DFT results

Crystal & Space group & Functional & Volume per atom [A^3/atom] \\
\hline
hexagonal LuPtIn & P$\bar{6}$2m & r2SCAN & 21 \\
rhombohedral Bi$_2$AsS & R$\bar{3}$m & r2SCAN+rVV10 & 26 \\
monoclinic CaCr$_2$Se$_4$ & P2/m & r2SCAN & 23 \\
orthorhombic Hf$_4$C$_3$O & Cmmm & r2SCAN & 12 \\
MnFeSn4 & I422 & r2SCAN & 20 \\
Ca2NiSi & R3m & r2SCAN & 26 \\
rhombohedral BaSrO$_2$ & R$\bar{3}$m & r2SCAN & 19 \\
CePd2GaSi & P4/nmm & r2SCAN & 18 \\
cubic Y$_{12}$Co$_6$Ag & Im$\bar{3}$ & r2SCAN & 24 \\
rhombohedral SnGeTe$_2$ & R$\bar{3}$m & r2SCAN+rVV10 & 29 \\
monoclinic Hf$_2$S$_3$ & C2/m & r2SCAN & 20 \\
β-copper tetraborate & - & r2SCAN+U & 7 \\